VN (space group P-6m2), Cr_V, rich limits set by the pure elements or spontaneous vacancies, ignoring other compounds
functional: PBEsol on r2SCAN geometries
remark: not checked against measurements
Cr impurity formation energy in the V-rich limit, referenced to bulk Cr: 0.98 eV
Cr impurity formation energy in the N-rich limit, referenced to bulk Cr: -1.78 eV

Ru2Al3 (space group I4/mmm), helium trapped by the ruthenium vacancy, He next to 9 Al and 5 Ru, including the vacancy's formation, He taken from He gas, removed Ru referred to the pure element
functional: r2SCAN
remark: not checked against measurements
solution energy without ZPE correction: 4.22 eV
dissolution energy including zero-point vibrational energy: 4.30 eV

additional rhodium atom in the amorphous GeSe2 matrix, charge +1, Fermi level at mid-gap, mean over cells' lowest sites
functional: r2SCAN
remark: not checked against measurements; a learned potential made the glass; the guest binds to a flaw of the glass in some cells
E_sol (ref. bulk Rh): -0.72 eV
dissolution energy with respect to a free Rh atom: -6.12 eV

W2C (space group P-31m), Ge_W, rich limits set by the pure elements or spontaneous vacancies, ignoring other compounds
functional: optB86b-vdW on r2SCAN geometries
remark: not checked against measurements
Ge impurity formation energy in the W-rich limit, referenced to bulk Ge: 2.85 eV
Ge impurity formation energy in the C-rich limit, referenced to bulk Ge: 2.77 eV

MoC (space group P-6m2), fluorine trapped by the molybdenum vacancy, F next to 5 Mo and 4 C, host C displaced off the lattice sites, including the vacancy's formation, F taken from F2 gas, removed Mo referred to the pure element
functional: r2SCAN
remark: not checked against measurements
solution energy without ZPE correction: 4.02 eV
dissolution energy including zero-point vibrational energy: 4.05 eV

Ti2AlC (space group P63/mmc), interstitial Ga
functional: RPBE on r2SCAN geometries
remark: not checked against measurements
dissolution energy of Ga, referenced to bulk Ga: 0.44 eV

W dissolved interstitially in a-SiCN:H with 39% H, charge +3, Fermi level at mid-gap, mean over cells' lowest sites
functional: r2SCAN+rVV10 on r2SCAN geometries
remark: not checked against measurements; the glass is a bond-switching model; the glass settled further in some cells
E_sol (ref. bulk W): 8.50 eV
dissolution energy with respect to a free W atom: 0.15 eV

NbSi2 (space group P6222), interstitial Al
functional: RPBE on r2SCAN geometries
remark: not checked against measurements; it pushes an atom of Si off its site
dissolution energy of Al, referenced to bulk Al: 3.32 eV

TiSi2 (space group Cmcm), carbon trapped by the titanium vacancy, C next to 3 Si and 2 Ti, including the vacancy's formation, C taken from CH4 with release of H2, removed Ti referred to the pure element
functional: r2SCAN+rVV10 on rescaled r2SCAN geometries
remark: not checked against measurements
solution energy without ZPE correction: 6.06 eV
energy of dissolution (r2SCAN ZPVE included): 5.53 eV

Mo3Si (space group Pm-3n), P_i, most stable site, P taken from P2 gas
functional: PBEsol on rescaled r2SCAN geometries
remark: not checked against measurements
solution energy without ZPE correction: 4.08 eV
energy of dissolution (r2SCAN ZPVE included): 4.13 eV

interstitial W impurity in carbon-doped silicon oxide (SiCOH) with 2 CH3 per 3 Si, charge +2, Fermi level at mid-gap, mean over cells' lowest sites
functional: HSE06 on r2SCAN geometries
remark: not checked against measurements; the glass is a bond-switching model
dissolution energy with respect to a free W atom: -0.70 eV

Ta2AlC (space group P63/mmc), Mn_Ta
functional: RPBE on r2SCAN geometries
remark: not checked against measurements
solution energy of Mn relative to bulk Mn and bulk Ta: 1.27 eV

TaC (space group Fm-3m), Rh on C's site
functional: r2SCAN
remark: not checked against measurements
defect formation energy of dissolved Rh, carbon chemical potential from diamond, Rh from its bulk: 4.07 eV

NbC (space group Fm-3m), interstitial O, most stable site, O takes a site of C and pushes that atom out, O next to 6 Nb and 1 C, host C displaced off the lattice sites, O taken from O2 gas
functional: r2SCAN
remark: not checked against measurements; the defect's cell may have distorted, which slightly raises its energy
solution energy without ZPE correction: 1.33 eV
dissolution energy including zero-point vibrational energy: 1.34 eV

TaN (space group P-62m), K_Ta, the lowest of the inequivalent sites
functional: r2SCAN
remark: not checked against measurements; may not be converged with the cell's size
solution energy of K relative to bulk K and bulk Ta: 5.27 eV

additional yttrium atom in the amorphous Ir45Ta55 matrix, relaxed from the largest voids, mean over sites
functional: r2SCAN
remark: not checked against measurements; a learned potential made the glass
E_sol (ref. bulk Y): 1.10 eV
saddle-point energy of the lowest-barrier hop relative to bulk Y: 4.21 eV